| formula | space group | system | theory | remark | result |
|---|---|---|---|---|---|
| Zr2TiN | Immm, #71 | neutral native Ti interstitial, 36-atom supercell | HISS | - | average DOS within approximately ±0.4 eV of the Fermi level 0.446 states/eV per atom |
| Cd4ZnS5 | Imm2, #44 | - | Stillinger-Weber (force field) | without LO-TO splitting | highest phonon wavenumber at q = 0 (without LO–TO splitting) 431 cm⁻¹ |
| Al4PAs3 | R3m | neutral Al vacancy (site 1 of 4), 32-atom cell | rSCAN | - | maximum local spin moment 0.146 μ_B |
| In2Ga2P3As | P1, #1 | neutral antisite In on the Ga sublattice (site 4 of 4), 32-atom supercell | HSE06 | - | calculated largest E_g near the Fermi energy 1.243 eV; calculated ε(lowest unoccupied) − ε(highest occupied) 1.243 eV |
| MgZn5O6 | C2/m, #12 | (100) slab, film 6.4 angstroms in thickness | HSE06 | - | calculated smallest valence-to-conduction band gap at the same k-point 2.531 eV |
| 4H-AgI | P6_3mc, #186 | freestanding sheet, 2 monolayers | LDA | - | ionization energy 5.84 eV |
| VCrRu10 | P1, #1 | - | r²SCAN | - | average bond length from V to its 12 closest atoms 2.658 Å |
| Ti2FeIr | P4/mmm, #123 | - | r2SCAN-L | - | average DOS within approximately ±0.4 eV of the Fermi level 0.660 states/eV per atom; near-E_F spin polarization 37.55 %; maximum local spin moment 1.196 μ_B |
| HfTiSb | P4/nmm, #129 | - | r²SCAN | - | average DOS within approximately ±0.4 eV of the Fermi level 0.595 states/eV per atom |
| cubic Si3N4 | - | Rh atom occupying a Si lattice site (4-fold site), 16.7% Rh substitution | LAK | doubtful: the moment doesn't fit the electron count, so bands are partly filled on this k-mesh | total spin magnetic moment of the cell 0.760 μ_B; maximum local spin moment 0.555 μ_B |
| Y6RuRh5 | Cmmm | - | SOGGA | - | calculated E_gap 0.00 eV |
| CaMg4Ag2 | P4_2/mnm, #136 | (001) slab, film 11.3 angstroms in thickness | LDA | - | calculated E_gap 0.00 eV |
| Al | R-3m | (0001) surface, 14.0 Å film | SCAN+rVV10 | doubtful | average DOS within approximately ±0.2 eV of the Fermi level 0.404 states/eV per atom |
| Pd3AuBi2Sb6 | R-3 | (0001) surface, 11.1 Å film | r²SCAN | - | average DOS within approximately ±0.2 eV of the Fermi level 0.445 states/eV per atom |
| Ga4Al2N5P | Cm, #8 | C atom occupying a P lattice site, substituted fraction x = 1/6 | r²SCAN | - | unit-cell parameter a 12.10 Å; lattice constant b 3.226 Å; lattice constant c 7.754 Å; doped-site bond distance d_avg, averaged over the 4 nearest neighbours 1.935 Å; volume change per atom -1.730 % |
| ZrTaS2Te2 | P3m1, #156 | vanadium atom occupying a Ta lattice site, substituted fraction x = 1/4 | rVV10 | - | ΔE_sub -0.19 eV |
| orthorhombic GdVO3 | - | - | PBEsol | not the ground state; without LO-TO splitting | highest phonon wavenumber at q = 0 (without LO–TO splitting) 543 cm⁻¹ |
| Ti2BN | Cmcm | (100) surface, 7.8 Å film | HSE06 | - | workfunction 3.68 eV |
| Ca2PN3 | Cmce, #64 | (001) slab, film 11.2 angstroms in thickness | HISS | - | electron affinity (EA) 1.18 eV |
| BC8 Si | - | Mg at a substitutional site, substituted fraction x = 1/64 | vdW-DF3-opt2 | - | calculated ε(lowest unoccupied) − ε(highest occupied) 0.000 eV |
| ZnIn2MnO6 | R3, #146 | Ge atom occupying an In lattice site (site 1 of 2), substituted fraction x = 1/8 | HSE06 | - | calculated largest E_g near the Fermi energy 2.527 eV; calculated ε(lowest unoccupied) − ε(highest occupied) 0.000 eV; total spin magnetic moment of the cell 13 μ_B; maximum local spin moment 3.299 μ_B |
| BeZn3Te4 | P-4m2, #115 | Se atom occupying a Te lattice site (next to 2 Be and 2 Zn), substituted fraction x = 1/16 | BLYP+U | - | calculated largest E_g near the Fermi energy 1.702 eV; calculated ε(lowest unoccupied) − ε(highest occupied) 1.702 eV |
| KFeCl4 | P2_1/c, #14 | (001) slab, film 9.7 angstroms in thickness | PBEsol | - | ionization energy 6.96 eV |
| MgRh2Al | P4/mmm, #123 | In atom occupying a Mg lattice site, substituted fraction x = 1/8 | MS-B86bl | - | average DOS within approximately ±0.4 eV of the Fermi level 0.276 states/eV per atom |